Calculated properties

At the r2SCAN ΔSCF on r2SCAN+rVV10 geometries level, a Cl atom (bonded to 2 F, and to O of the surface) of intact adsorbed ClF3 on hydroxylated wurtzite ZnO(0001), with 5.6 bridging OH per nm² (coverage 0.92 per nm²) (remark: its lab check passed, but had no case like this; the slab has an unscreened polarization field; partly dissociated, with a bond stretched by over 18%; the slab's own field lowers the top's lines by roughly 0.2 eV against the substrate's; at best metastable, as a reacted form is lower; a bond of the surface opens; less sure, as electrons probably drifted into a level that the hole pulls down) shows a Cl 2p3/2 core-level binding energy (CLBE, from the surface's pre-adsorption vacuum level, aligned to one measured peak) of 206.56 eV.

According to r2SCAN ΔSCF on r2SCAN+rVV10 geometries, a Cl atom (bonded to 3 La of the surface) of reacted Si2Cl6 (split into Cl4Si2 (on La and O) and 2 × Cl (on La)) on clean (0001) surface of hexagonal La2O3 (0.83 nm⁻² coverage) (remark: its lab check passed, but had no case like this; other products may be lower; a little less sure, as it converged slowly) has a Cl 2p3/2 core-level binding energy (CLBE, from the surface's pre-adsorption vacuum level, aligned to one measured peak) of 202.43 eV.

According to r2SCAN ΔSCF on r2SCAN+rVV10 geometries, a Cl atom (bonded to Ta; Cl-Ta 2.23 Å) of intact adsorbed TaCl5 on F/Si(100)-(2×1) (1 ML, one F per dimer atom) (0.85 nm⁻² coverage) (remark: its lab check passed, but had no case like this; less sure, as electrons probably drifted into a level that the hole pulls down) has a Cl 2p3/2 core-level binding energy (CLBE, from the surface's pre-adsorption vacuum level, aligned to one measured peak) of 205.71 eV.

At the PBEsol ΔSCF on r2SCAN+rVV10 geometries level, a Cl atom (bonded to Mo) of intact adsorbed MoO2Cl2 on aminated monoclinic HfO2(001) with 3.8 × 10¹⁴ cm⁻² bridging NH2 and 3.8 × 10¹⁴ cm⁻² bridging OH (0.95 nm⁻² coverage) (remark: its lab check passed, but had no case like this; the surface is metastable, as it has a lower form) shows a Cl 2p3/2 core-level binding energy (CLBE, from the surface's pre-adsorption vacuum level, aligned to one measured peak) of 203.44 eV.

At the PBEsol ΔSCF on r2SCAN+rVV10 geometries level, a Cl atom (bonded to 3 Pt of the surface) of reacted HCl (split into Cl (on Pt) and H (on Pt)) on adsorbate-free Pt (111) facet (0.94 nm⁻² coverage) (remark: other products may be lower) shows a Cl 2p3/2 binding energy (referenced to the Fermi level, calibrated to one measured line) of 198.60 eV.

At the r2SCAN ΔSCF on r2SCAN+rVV10 geometries level, a Cl atom (bonded to B, and to 2 Cu of the surface) of intact adsorbed BCl3 on bare Cu(100) (coverage 0.99 per nm²) (remark: its lab check passed, but had no case like this) shows a Cl 2p3/2 binding energy (referenced to the Fermi level, calibrated to one measured line) of 199.48 eV.

At the PBEsol ΔSCF on r2SCAN+rVV10 geometries level, a Cl atom (bonded to Mo) of intact adsorbed MoCl5 on adsorbate-free Al (111) facet (0.91 nm⁻² coverage) (remark: its lab check passed, but had no case like this; may be in another magnetic state; a charge-transfer final state, so the main line may lie higher) shows a Cl 2p3/2 binding energy (referenced to the Fermi level, calibrated to one measured line) of 196.91 eV.

At the PBEsol ΔSCF on r2SCAN+rVV10 geometries level, a Cl atom (bonded to Al; one of 3 alike) of intact adsorbed AlCl3 on amorphous Si3N4 surface with F and NH densities of 4.3 and 4.3 nm⁻², respectively (0.86 nm⁻² coverage) (remark: its lab check passed, but had no case like this; one small patch, and a learned potential made the glass; the surface is metastable, as it has a lower form) shows a Cl 2p3/2 core-level binding energy (CLBE, from the surface's pre-adsorption vacuum level, aligned to one measured peak) of 203.71 eV.

According to PBEsol ΔSCF on r2SCAN+rVV10 geometries, a Cl atom (bonded to 3 Ta of the surface) of the adsorbed product of the step SiH2Cl2 → SiH2Cl* + Cl* on bare Ta(110) (coverage 0.81 per nm²) (remark: its lab check passed, but had no case like this; the product may have lower forms) has a Cl 2p3/2 binding energy (referenced to the Fermi level, calibrated to one measured line) of 199.76 eV.

At the PBEsol ΔSCF on r2SCAN+rVV10 geometries level, a Cl atom (bonded to 3 Co of the surface; one of 2 alike) of the adsorbed product of the step SiH2Cl* → SiH2* + Cl* (earlier: SiH2Cl2 dissociates at its bond to Cl) on adsorbate-free Co (0001) facet (1.19 nm⁻² coverage) (remark: its lab check passed, but had no case like this; the product may have lower forms) shows a Cl 2p3/2 binding energy (referenced to the Fermi level, calibrated to one measured line) of 198.67 eV.

According to r2SCAN ΔSCF on r2SCAN+rVV10 geometries, a Cl atom (in Cl2Ge; bonded to Ge, and to Ge of the surface; one of 2 alike) of reacted GeCl4 (split into Cl2Ge (on Ge) and 2 × Cl (on Ge)) on clean Ge(100)-p(2×2) surface with asymmetric dimers (0.78 nm⁻² coverage) (remark: its lab check passed, but had no case like this; other products may be lower) has a Cl 2p3/2 core-level binding energy (CLBE, from the surface's pre-adsorption vacuum level, aligned to one measured peak) of 203.78 eV.

At the r2SCAN ΔSCF on r2SCAN+rVV10 geometries level, a Cl atom (bonded to Ga of the surface) of reacted SiH2Cl2 (split into SiH2 (on O) and 2 × Cl (on Ga)) on β-Ga2O3 (010) surface without adsorbates (0.73 nm⁻² coverage) (remark: its lab check passed, but had no case like this; the surface is metastable, as it has a lower form; other products may be lower) shows a Cl 2p3/2 core-level binding energy (CLBE, from the surface's pre-adsorption vacuum level, aligned to one measured peak) of 204.47 eV.

At the RPBE ΔSCF on r2SCAN+rVV10 geometries level, a Cl atom (in AlCl2; bonded to Al, and to W of the surface) of the adsorbed product of the step AlCl3 → AlCl2* + Cl* on bare W(110) (coverage 0.88 per nm²) (remark: its lab check passed, but had no case like this; the product may have lower forms) shows a Cl 2p3/2 binding energy (referenced to the Fermi level, calibrated to one measured line) of 198.59 eV.

According to PBEsol ΔSCF on r2SCAN+rVV10 geometries, a Cl atom (bonded to 3 Rh of the surface; one of 2 alike) of the adsorbed product of the step TiCl3* → TiCl2* + Cl* (earlier: TiCl4 dissociates at its bond to Cl) on adsorbate-free Rh (111) facet (1.01 nm⁻² coverage) (remark: its lab check passed, but had no case like this; the product may have lower forms) has a Cl 2p3/2 binding energy (referenced to the Fermi level, calibrated to one measured line) of 198.70 eV.

According to r2SCAN ΔSCF on r2SCAN+rVV10 geometries, a Cl atom (bonded to Al; one of 3 alike) of intact adsorbed AlCl3 on amorphous SiO2 bearing 4.1 fluorine atoms per square nanometer (0.69 nm⁻² coverage) (remark: its lab check passed, but had no case like this; one small patch, and a learned potential made the glass; the surface is metastable, as it has a lower form) has a Cl 2p3/2 core-level binding energy (CLBE, from the surface's pre-adsorption vacuum level, aligned to one measured peak) of 204.77 eV.

At the PBEsol ΔSCF on r2SCAN+rVV10 geometries level, a Cl atom (bonded to Hf) of intact adsorbed HfCl4 on adsorbate-free Pd (111) facet (0.95 nm⁻² coverage) (remark: its lab check passed, but had no case like this; a charge-transfer final state, so the main line may lie higher) shows a Cl 2p3/2 binding energy (referenced to the Fermi level, calibrated to one measured line) of 197.83 eV.

According to PBEsol ΔSCF on r2SCAN+rVV10 geometries, a Cl atom (bonded to Hf; one of 2 alike) of intact adsorbed HfCl4 on bare Si0.5Ge0.5(100), with buckled dimers (p(2×2)) (coverage 0.82 per nm²) (remark: its lab check passed, but had no case like this; one random arrangement of the alloy; less sure, as electrons probably drifted into a level that the hole pulls down) has a Cl 2p3/2 core-level binding energy (CLBE, from the surface's pre-adsorption vacuum level, aligned to one measured peak) of 203.73 eV.

At the r2SCAN ΔSCF on r2SCAN+rVV10 geometries level, a Cl atom (bonded to Hf, and to Ti of the surface; one of 3 alike) of intact adsorbed HfCl4 on clean (101) face of TiO2 in the anatase structure (0.86 nm⁻² coverage) (remark: its lab check passed, but had no case like this) shows a Cl 2p3/2 core-level binding energy (CLBE, from the surface's pre-adsorption vacuum level, aligned to one measured peak) of 203.83 eV.

According to RPBE ΔSCF on r2SCAN+rVV10 geometries, a Cl atom (bonded to W, and to Ti of the surface; one of 4 alike) of intact adsorbed WCl5 on bare, unpassivated (100) TiN (0.86 nm⁻² coverage) (remark: its lab check passed, but had no case like this) has a Cl 2p3/2 binding energy (referenced to the Fermi level, calibrated to one measured line) of 199.10 eV.

At the PBEsol ΔSCF on r2SCAN+rVV10 geometries level, a Cl atom (bonded to 3 Y of the surface) of reacted HCl (split into Cl (on Y) and H (on O)) on pristine bixbyite-type Y2O3(111) (0.52 nm⁻² coverage) (remark: its lab check passed, but had no case like this; other products may be lower) shows a Cl 2p3/2 core-level binding energy (CLBE, from the surface's pre-adsorption vacuum level, aligned to one measured peak) of 203.41 eV.

According to HSE06 ΔSCF on r2SCAN+rVV10 geometries, a Cl atom (in BCl2; bonded to B, and to Al of the surface) of reacted BCl3 (split into BCl2 (on Al and O) and Cl (on Al)) on Al2O3 (amorphous, bare surface) (0.90 nm⁻² coverage) (remark: its lab check passed, but had no case like this; one small patch, and a learned potential made the glass; other products may be lower) has a Cl 2p3/2 core-level binding energy (CLBE, from the surface's pre-adsorption vacuum level, aligned to one measured peak) of 205.85 eV.

According to r2SCAN ΔSCF on r2SCAN+rVV10 geometries, a Cl atom (bonded to Ga of the surface) of reacted SiCl4 (split into Cl3Si (on Ga and N) and Cl (on Ga)) on bare, unpassivated (10-10) GaN (1.01 nm⁻² coverage) (remark: its lab check passed, but had no case like this; other products may be lower) has a Cl 2p3/2 core-level binding energy (CLBE, from the surface's pre-adsorption vacuum level, aligned to one measured peak) of 203.33 eV.

According to r2SCAN ΔSCF on r2SCAN+rVV10 geometries, a Cl atom (in Cl3Hf; bonded to Hf; accepting an H bond from O; one of 2 alike) of reacted HfCl4 (split into Cl3Hf (on In and O) and Cl (on In)) on (111) facet of In2O3 in the bixbyite structure, hydroxylated to 3.4 bridging OH per nm² (0.56 nm⁻² coverage) (remark: its lab check passed, but had no case like this; other products may be lower) has a Cl 2p3/2 core-level binding energy (CLBE, from the surface's pre-adsorption vacuum level, aligned to one measured peak) of 202.69 eV.

At the HSE06 ΔSCF on r2SCAN+rVV10 geometries level, a Cl atom (in Cl3Ti; bonded to Ti; accepting an H bond from O; one of 3 alike) of the adsorbed product of the step O-H* + TiCl4 → O-TiCl3* + HCl on amorphous Ta2O5 surface at a coverage of 4.7 OH per nm² (0.79 nm⁻² coverage) (remark: its lab check passed, but had no case like this; one small patch, and a learned potential made the glass; the surface is metastable, as it has a lower form; the product may have lower forms) shows a Cl 2p3/2 core-level binding energy (CLBE, from the surface's pre-adsorption vacuum level, aligned to one measured peak) of 203.22 eV.

According to PBEsol ΔSCF on r2SCAN+rVV10 geometries, a Cl atom (bonded to Ta of the surface; one of 3 alike) of reacted PCl3 (split into P (on N and Ta) and 3 × Cl (on Ta)) on uncovered, distorted (100) face of TaN in its cubic phase (0.65 nm⁻² coverage) (remark: its lab check passed, but had no case like this; the thin slab distorts; the surface is metastable, as it has a lower form; the slab is probably too thin, so it may be 0.4 eV off; other products may be lower) has a Cl 2p3/2 binding energy (referenced to the Fermi level, calibrated to one measured line) of 198.19 eV.

According to PBEsol ΔSCF on r2SCAN+rVV10 geometries, a Cl atom (in Cl3Si; bonded to Si, and to Zr of the surface; Cl-Si 2.26 Å, Cl-surface Zr 2.66 Å) of the adsorbed product of the step SiCl3* → SiCl2* + Cl* (earlier: Si2Cl6 dissociates at its bond to SiCl3; SiCl3 = trichlorosilyl) on clean monoclinic ZrO2(-111) surface (0.75 nm⁻² coverage) (remark: its lab check passed, but had no case like this; the product may have lower forms) has a Cl 2p3/2 core-level binding energy (CLBE, from the surface's pre-adsorption vacuum level, aligned to one measured peak) of 204.12 eV.

At the HSE06 ΔSCF on r2SCAN+rVV10 geometries level, a Cl atom (bonded to Si, and to Al of the surface) of intact adsorbed SiMe3Cl on AlN(0001) with a 3:4 ratio of adsorbed F to top-layer Al (1.00 nm⁻² coverage) (remark: its lab check passed, but had no case like this; the slab has an unscreened polarization field; the slab's own field lowers the top's lines by roughly 0.55 eV against the substrate's; at best metastable, as a reacted form is lower; a bond of the surface opens) shows a Cl 2p3/2 core-level binding energy (CLBE, from the surface's pre-adsorption vacuum level, aligned to one measured peak) of 206.66 eV.

According to HSE06 ΔSCF on r2SCAN+rVV10 geometries, a Cl atom (bonded to Zn of the surface; accepting 2 H bonds from S) of reacted HCl (split into Cl (on Zn) and H (on S)) on zinc-blende ZnS(110), with one H2S for each top Zn, a third of them split into SH and H (coverage 0.82 per nm²) (remark: its lab check passed, but had no case like this; the surface is metastable, as it has a lower form; other products may be lower) has a Cl 2p3/2 core-level binding energy (CLBE, from the surface's pre-adsorption vacuum level, aligned to one measured peak) of 202.80 eV.

At the HSE06 ΔSCF level, an added Cl atom (bonded to 1 Si at 2.06 Å; 1.4 Å into the amorphous SiO2 from the Si0.75Ge0.25/SiO2 interface at the channel's lower face) at a Si dangling bond (backed by two Ge and one O) with added Cl (charge 0; 0.5 Å into the amorphous SiO2 from the Si0.75Ge0.25/SiO2 interface at the channel's lower face) in a stack of HfO2/SiO2 on Si0.75Ge0.25(001) pseudomorphically strained to Si (remark: atoms' shifts narrowly missed their lab check; one small model of the interface; the alloy is an ordered stand-in) shows a chlorine 2p3/2 core-electron binding energy (ref. Si0.75Ge0.25 VBM, single-line experimental calibration) of 199.02 eV.

At the PBEsol ΔSCF on r2SCAN+rVV10 geometries level, a Cl atom (in AlCl; bonded to Al; accepting an H bond from O) of the adsorbed product of the step O-H* + O-AlCl2* → (O)2AlCl* + HCl (earlier: AlCl3 monomer binds at O-H and loses Cl as HCl) on amorphous InGaZnO4 surface at a coverage of 6.9 OH per nm² (0.86 nm⁻² coverage) (remark: its lab check passed, but had no case like this; one small patch, and a learned potential made the glass; the surface is metastable, as it has a lower form; the product may have lower forms) shows a Cl 2p3/2 core-level binding energy (CLBE, from the surface's pre-adsorption vacuum level, aligned to one measured peak) of 203.44 eV.